Computed values

Formula, System, Theory, Remark, log10 of the relative uptake rate on Mo(110) versus SiO₂ at 150 °C
Mo(110) (clean) vs. a-SiO₂ (4.1 OH nm⁻²), "initial uptake of HfCl4 after the inhibitor acetic acid (100 Pa; a layer with a one-molecule gap in each cell wherever it stays), precursor at 10 Pa", transition-state theory on rev-vdW-DF2//r²SCAN+rVV10 (no better than guessing on published processes), "this method missed its lab check on sticking probabilities; first steps on ideal surfaces, not a film's selectivity; one patch of a glass that a learned potential made; the slab has a lower form; this approach missed its lab check on selectivity; uptake on SiO2 may be too low", 1.4